Calculated properties

| Formula | Space group | Case | Theory | Remark | Result |
|---|---|---|---|---|---|
| wurtzite ZnO | - | Mo(Zn), charge +3, spin 1/2, about Cs symmetry, nucleus: Mo with 5 O at 1.79 to 2.16 Å, part of the defect and with the most spin | HSE | transition-metal guests' couplings missed their lab check; the orbital term is left out, and may be large | ⁹⁵Mo Fermi contact coupling 91.2 MHz; anisotropic ⁹⁵Mo hyperfine constant b (A∥ = a + 2b) 34.8 MHz |
| gaseous Mo(PF3) | - | name: (trifluorophosphine)molybdenum | G0W0@ωB97X-D3(BJ)//ωB97X-D3(BJ) | not checked against measurements; a ground state's spin is unsure | vertical ionization energy from occupied level 7 (counted from the HOMO, degenerate levels as one) 12.6 eV; vertical ionization energy from occupied level 8 (counted from the HOMO, degenerate levels as one) 14.8 eV; vertical ionization energy from occupied level 9 (counted from the HOMO, degenerate levels as one) 15.2 eV; vertical ionization energy from occupied level 10 (counted from the HOMO, degenerate levels as one) 15.4 eV; vertical ionization energy from occupied level 11 (counted from the HOMO, degenerate levels as one) 16.4 eV; vertical ionization energy from occupied level 12 (counted from the HOMO, degenerate levels as one) 17.6 eV |
| H-terminated Si(110) | - | reaction GeH3SiH3(g) + H* → GeH3* + SiH4(g) (exchange with a surface group; the molecule's Ge atom gives one of its own H atoms to the leaving group, and takes the surface's) at a surface Si atom, 1.25 nm² cell | HSE06-D3(BJ)//r2SCAN+rVV10 | its k-points omit Γ, so the gap may be too wide | calculated thin-slab E_g including surface states prior to reaction 2.51 eV; slab HOMO energy vs. vacuum before reaction -5.53 eV; slab ε_LUMO referenced to the vacuum level (before reaction) -3.02 eV; calculated thin-slab E_g including surface states after reaction and desorption of any gaseous byproduct 2.49 eV; slab HOMO energy vs. vacuum after reaction (any gas-phase product removed) -5.56 eV; energy of the slab's lowest unoccupied state relative to the vacuum level after reaction and removal of any gas-phase product -3.06 eV |
| isolated Hf(ads) at step B (triangular microfacet) of Rh(111) | - | - | transition-state theory on r2SCAN+rVV10 with PBEsol's prefactor | this method missed its lab check on barriers; the slab's magnetism may be an artefact; the prefactor is assumed, and may be tenfold off | push-out rate per path for descending the step at 25 °C 1.3e+08 s⁻¹; push-out rate per path for descending the step at 100 °C 9e+08 s⁻¹; push-out rate per path for descending the step at 250 °C 7.9e+09 s⁻¹; push-out rate per path for descending the step at 400 °C 2.6e+10 s⁻¹ |
| bare (10-10) β-Si₃N₄ | - | F atom (bonded to H, and to Si of the surface) of intact adsorbed HF, coverage 0.76 per nm² | PBEsol ΔSCF on r2SCAN+rVV10 geometries | its lab check passed, but had no case like this; at best metastable, as a reacted form is lower; less sure, as electrons probably drifted into a level that the hole pulls down | E_B(F 1s) (adsorbate-free surface E_vac = 0, calibrated to one experimental line) 695.69 eV |
| Si_Hf near the a-HfO₂/a-SiO₂ interface | - | 0.3 Å into the amorphous HfO2 from interface 2, at a site bonded to 7 O | HISS | one site in one model; a metastable level in HSE06; involves a charge at which the stack's own anions bond to each other; not converged with the cell's size; the same calculation in HSE06 missed its lab check | (+2/+1) charge transition level above the a-HfO₂ VBM 2.05 eV |
| clean TiN(100) | - | In atom (bonded to 3 Cl) of intact adsorbed InCl3, coverage 0.86 per nm² | RPBE ΔSCF on r2SCAN+rVV10 geometries | its lab check passed, but had no case like this; partly dissociated, with a bond stretched by over 18%; its calibration, in a metal, may not carry over; a charge-transfer final state, so the main line may lie higher | E_B(In 3d5/2) (E_F = 0, calibrated to one experimental line) 445.08 eV |
| wurtzite AlN | P63mc | Zn on Al's site next to a vacancy of N, charge +1, spin 1/2, about Cs symmetry, nucleus: N with 4 Al at 1.84 to 1.92 Å, 1.84 Å from the atom with the most spin, mean of 2 alike | HSE | - | N_p↑ − N_p↓ in the atom's PAW sphere 0.015 electrons |
| (2×2)-O/Ru(0001), 0.25 ML in hcp hollow sites | - | band of the symmetric N-C stretch of CH3 bonded to N (4 modes per cell) at the reacting site after the step Ti(NMe2)4 → Ti(NMe2)3* + NMe2*, 1.0 nm² cell | rev-vdW-DF2 | such values missed their lab check in r2SCAN+rVV10; the product may have lower forms | intensity-weighted mean harmonic frequency 940 cm-1 |
| 4H-SiC | P63mc | Mg on Si's site next to interstitial O, 4H polytype, charge -1, spin 1/2, on the quasi-cubic site of Si, about Cs symmetry, nucleus: Si with 4 C at 1.81 to 1.88 Å, 1.81 Å from the atom with the most spin, mean of 2 alike | PBEsol on HSE06 geometries | - | atomic spin population (Voronoi partitioning) 0.012 electrons |
| TiCl₄* → TiCl₃* + Cl* on Si-terminated C54-TiSi₂(111) with preadsorbed CH₃ at 8.8 nm⁻² | - | 1.36 nm² cell | RPBE//rev-vdW-DF2 | the surface itself rearranges; may include a further rebuilding of the surface; it binds differently on the clean surface | TS energy shift, covered minus clean surface, gas-referenced 1.95 eV |
| SH/H-terminated Ge(100)-(2×1) (one of each per dimer, all SH on the same side of the dimer row) | - | band of the Hf-Cl stretch of Cl bonded to Hf (the lower in wavenumber of 2 such; one mode per cell) at the reacting site after the step S-H* + HfCl4 → S-HfCl3* + HCl, 1.3 nm² cell | rev-vdW-DF2 | the product may have lower forms | bond length averaged over the stretching bonds 2.400 Å |
| gas-phase abstraction Rh(MeCp)(chd) + OH → Rh(cyclo[CH2CHCHCHCHCH])(MeCp) + H2O | - | chd: 1,3-cyclohexadiene | r2SCAN-D4//ωB97X-D3(BJ) | the same calculation in ωB97M-V missed its lab check on transition metals' reaction enthalpies | ΔH_r(T = 298 K) -143.9 kJ/mol |
| SiH₃SiH₂ adsorbate on Si-terminated NbSi₂(10-12) bearing 9.1 Cl atoms nm⁻² | - | 1.53 nm² cell | RPBE//rev-vdW-DF2 | the same calculation in rev-vdW-DF2 missed its lab check on clean surfaces; the surface itself rearranges; the layer rearranges into a higher form than its reference, and a lower one may exist; an adsorbed state may be short-lived; the layer has a lower arrangement that the search missed; the search may have missed a lower arrangement of the layer; may include a further rebuilding of the surface | reaction energy of formation from gaseous SiH₄ and gaseous H₂ 1.05 eV |
| N dangling bond plus added H (two Si back-bonds) near the Si₃N₄/Al₀.₂₅Ga₀.₇₅N polar-face interfaces | - | 2.8 Å into the amorphous Si3N4 from interface 1, the metal face, (0001), of Al0.25Ga0.75N against Si3N4 | r²SCAN | one site in one model; a lower structure may be missing; not checked against measurements | hydrogen binding energy relative to the interstitial 5.7 Å inside amorphous Si₃N₄, with the Fermi level at the middle of the Al₀.₂₅Ga₀.₇₅N band gap (positive if bound) 1.87 eV |
| gas-phase reaction RuOClF₃ + HCl → RuOCl₂F₂ + HF | - | - | ωB97M-V//ωB97X-D3(BJ) | - | Eckart tunneling correction factor for the highest transition state at 100 °C 1.3; Eckart tunneling correction factor for the highest transition state at 200 °C 1.2; Eckart tunneling correction factor for the highest transition state at 300 °C 1.1; Eckart tunneling correction factor for the highest transition state at 400 °C 1.1 |
| amorphous In-Ga-Zn oxide (In:Ga:Zn = 3:2:1) | - | Ga atom (bonded to 5 O at 1.87 to 2.17 Å), defect-free, quenched sample 6 | r2SCAN with semicore states | such values missed their lab check; a learned potential made the glass; the sign means little, as η is near 1 | quadrupole interaction constant C_Q of the ⁷¹Ga nucleus -14.5 MHz |
| m-ZrO₂ | - | (Cl(O) + Al(Zr)) complex, in its lowest form at each charge | HSE | not checked against measurements | relaxation volume in charge state 0 4.9 Å^3; formation energy sensitivity to equibiaxial tensile strain in the (001) plane for the defect with charge 0, ∂E_form/∂ε 37 meV/%; strain derivative of the defect formation energy under uniaxial tension along [100], charge state 0 -17 meV/% |
| hydroxylated (0001) surface of hexagonal La₂O₃ with 10.0 OH groups per square nanometer | - | band of the symmetric Hf-O stretch of O bonded to Hf and three La (mixed with the La-O stretch of O bonded to Hf and three La; one mode per cell) at the reacting site after the step O-H* + O-HfCl3* → (O)2HfCl2* + HCl (earlier: HfCl4 binds at O-H and loses Cl as HCl), 1.2 nm² cell | r2SCAN+rVV10 | such values missed their lab check in r2SCAN+rVV10; one of several forms of this termination; the product may have lower forms | ν̃_harm 671 cm-1; harmonic wavenumber after deuteration (H → D) 677 cm-1 |
| pristine (001) facet of m-HfO₂ | - | surface Hf atom (bonded to 6 O; 0.8 Å below the adsorbate-free surface's top heavy atom) beside intact adsorbed CO, coverage 0.95 per nm² | PBEsol ΔSCF on r2SCAN+rVV10 geometries | its lab check passed, but had no case like this; the surface is metastable, as it has a lower form; a bond of the surface opens; less sure for a transition metal in a compound | Hf 4f7/2 BE shift from the substrate signal 0.19 eV |
| VN | P-6m2 | Zr migration by the vacancy mechanism, on V's site, paired with a vacancy of V, rich limits set by the pure elements or spontaneous vacancies, ignoring other compounds | optB86b-vdW on r2SCAN geometries | the same calculation in r2SCAN missed its lab check; a structure wasn't relaxed in its final electronic state; diffusion in real samples may be far faster | activation energy of diffusion with equilibrium vacancies, V-rich 6.61 eV; activation energy of diffusion with equilibrium vacancies, N-rich 3.87 eV |
| a-In–Ga–Zn–O with cation ratio In:Ga:Zn = 1:3:2 | - | O atom (bonded to 2 In and 2 Zn; 2.36 Å from the defect) at interstitial H (charge -1; as a hydroxyl; nearest metals Zn at 2.3 Å, Zn at 2.4 Å, Ga at 2.6 Å, In at 2.6 Å and In at 3.0 Å) | r²SCAN | not checked against measurements; a learned potential made the glass; metals trap two of the electrons, and in HSE06 such forms are almost never as stable as charge +1; without the cell's charged background, about 0.2 eV higher per unit of positive charge; with the core hole its sign may differ | initial-state O 1s core-level binding energy shift relative to the O average in the defect-free film -0.61 eV; O 1s binding energy shift without final-state effects, relative to the same atom in the absence of the defect -0.09 eV |
| CH₃C(C)NH* → CH₃CNH* + C* on Pt(111) | - | - | rev-vdW-DF2 | not checked against measurements | ΔE_rxn (species adsorbed separately) -0.14 eV |
| the reaction 1/2 [ScBr3]2(g) + 5/2 SiH3CH3(g) → ScSi(s) + 3/2 SiBr2(g) + 5/2 H2(g) + 5/2 CH4(g) | - | - | RPBE//rev-vdW-DF2 | this method missed its lab check, putting depositions too far uphill | electronic energy of reaction 2.57 eV; reaction Gibbs energy at 200 °C with all gaseous species at partial pressures of 1 bar 0.63 eV; reaction Gibbs energy at 300 °C with all gaseous species at partial pressures of 1 bar 0.24 eV; reaction Gibbs energy at 400 °C with all gaseous species at partial pressures of 1 bar -0.15 eV |
| dicobalt hexacarbonyl tert-butylacetylene adsorbed on bare Cu2O(111) | - | coverage 0.81 per nm², intact | RPBE-D3//r2SCAN+rVV10 | not checked against measurements; partly dissociated, with a bond stretched by over 18%; the surface is metastable, as it has a lower form; a bond of the surface opens | binding energy to the surface (negative if bound) -1.27 eV |
| SiH4 adsorbed on Ru/Si-terminated CsCl-type RuSi(110) precovered with 2.1 tmm per nm² | - | 0.97 nm² cell, tmm: trimethylenemethane | rev-vdW-DF2 | it may split as it lands | smallest bond length between Si of the adsorbate and Ru of the surface 2.42 Å; smallest bond length between H of the adsorbate and Ru of the surface 1.68 Å; longest Si-H bond length in the adsorbate 1.86 Å |
| Ti substituting for Cu at the coincidence interface of Al-terminated θ-CuAl2(001) with Ti(0001) | - | one solute atom per 1.08 nm², matched at 3:15 surface cells, rotated by 15°, Ti strained by 0.1% and -3.6% | GGA-PBEsol | the same calculation in r2SCAN missed its lab check; an idealized interface, with no sites tried inside the Ti; the partner has distorted; the interface was relaxed in a higher electronic state; may depend strongly on the coverage; the conductor would break within itself first; the fracture surfaces are metastable | free-surface minus interface segregation energy per solute atom (Rice-Wang, negative = embrittling), with the solute on the Ti fracture surface 1.71 eV |
| InP | F-43m | Ti substituting for In at the P core of a 30° Shockley partial, Burgers vector 1/6⟨112⟩, line along ⟨110⟩, glide plane (111), core structure: glide set, with its core atoms paired along the line, one defect per 16.7 Å of line | HSE06 on r2SCAN geometries | the same calculation in r2SCAN missed its lab check in Si | binding energy to the dislocation in charge state 0 (positive = attractive) 0.19 eV; binding energy to the dislocation in charge state +1 (positive = attractive) 0.16 eV |
| α-cristobalite SiO₂(101) terminated by 4.9 non-geminal single silanol groups per nm² | - | reaction O-Ta(NMe2)4* + O → O-Ta(NMe2)3(NMeCH2)* + OH (hydrogen abstraction by a radical; following O-H* + Ta(NMe2)5 → O-Ta(NMe2)4* + HNMe2; the grafted Ta is bonded to one O of the surface), 1.63 nm² cell | ωB97M-V//r2SCAN+rVV10 | not checked against measurements | reaction energy for the lowest-energy site found, between separated reactants and separated products -0.46 eV |
| substitutional Pd at the Al site 2.2 Å below the Al/Rh-terminated RhAl(110) surface | - | - | BEEF-vdW on rescaled rev-vdW-DF2 geometries | the same calculation in rev-vdW-DF2 missed its lab check on pure metals | substitution energy of Pd for Al relative to bulk Pd and bulk Al 2.55 eV; segregation energy relative to the equivalent site 4.3 Å below the surface (negative if this site is favored) 0.12 eV |
| RuTi | Pm-3m | dissolved Sc, rich limits set by the pure elements or spontaneous vacancies, ignoring other compounds | optB86b-vdW on r2SCAN geometries | the same calculation in r2SCAN missed its lab check; may not be converged with the cell's size; this route is in doubt | Q (V_Ru mechanism, equilibrium, Ru-rich, from the most stable site) 10.20 eV; equilibrium E_a for Ru-vacancy-assisted diffusion from the ground-state site, Ti-rich 5.61 eV |
| the reaction CH2CHCHC* → CHCHCHC* + H* on Al/Cu-terminated η2-CuAl(001) (axes b < c < a) | - | - | harmonic transition-state theory on r2SCAN+rVV10//rev-vdW-DF2 | the same calculation in rev-vdW-DF2 missed its lab check on barriers | log10 of the forward rate constant in s⁻¹ at 200 °C 3.0; log10 of the forward rate constant in s⁻¹ at 300 °C 4.7; log10 of the forward rate constant in s⁻¹ at 400 °C 5.9; log10(k_rev/s⁻¹) at 300 °C, per site at unit coverages 7.9 |